Computed values

With HSE06, we obtain for Te2O5 (P2_1/c, monoclinic) a magnetic moment of 0.0 μB per atom.
With optB86b-vdW, we obtain for BS (P-3m1) a magnetic moment of 0.0 μB per atom.
With r²SCAN, we obtain for Li2BaW2O8 (lithium barium tungsten oxide) (C2/c, monoclinic) a magnetic moment of 0.0 μB per atom.
Calculations on Sb2Te2S (R-3m, rhombohedral) with r2SCAN+D4 yield a magnetic moment of 0.0 μB per atom.
With r2SCAN+rVV10, we obtain for ordered BaSn2Te2.5S0.5 (P-3m1, trigonal) a magnetic moment of 0.0 μB per atom.
Calculations on CsCdSb (cesium cadmium antimonide) (P4/nmm, tetragonal) with r²SCAN yield a magnetic moment of 0.0 μB per atom.
Calculations on BaOs2As2 (barium osmium arsenide) (I4/mmm, tetragonal) with revTPSS yield a magnetic moment of 0.0 μB per atom.
Calculations on BaCO3 (R3m, rhombohedral) with HSE06 yield a magnetic moment of 0.0 μB per atom.
Calculations on LaAlGeO5 (Pbam) with r²SCAN yield a magnetic moment of 0.0 μB per atom.
Calculations on stishovite (SiO2) with r²SCAN yield a magnetic moment of 0.0 μB per atom.
Calculations on MgV2SiO8 (I-42d, tetragonal) with r2SCAN+U yield a magnetic moment of 0.0 μB per atom.
Calculations on Y5Ga2Pb13 (Pmm2) with r²SCAN yield a magnetic moment of 0.0 μB per atom.